First-principles data

formula, space group, system, method, remark, isotropic ¹³⁹La hyperfine coupling a [MHz], axial ¹³⁹La hyperfine coupling b (A∥ = a + 2b) [MHz]
hexagonal La2O3, "P-3m1, #164", "oxygen vacancy, charge -2, spin 1, on the O site with 4 La at a mean 2.39 Å, about C3v symmetry, nucleus: La with 6 O at 2.37 to 2.85 Å, 3.75 Å from the atom with the most spin, mean of 3 alike", HSE06, "hardly checked against measurements for such a metal; the orbital term is left out, and may be large; the isotropic part lacks core polarization", 27.1, -6.94